We ran Stillinger-Weber (force field) on ordered ZnS0.5Se0.5 (P3m1) (+3% biaxial strain in the (0001) plane) and found that its volume per atom is 22.1 Å^3/atom.
When TiMo (Cmmm) (+0.5% uniaxial strain along [010]) is calculated with DFT (LDA), the volume per atom is 15.1 Å^3/atom.
We ran WC on tetragonal SnP (-2% biaxial strain in the (001) plane) and found that its volume per atom is 21.4 Å^3/atom.
We ran DFT-PBE on ordered GaP0.75Sb0.25 (R3m) and found that its volume per atom is 23.4 Å^3/atom.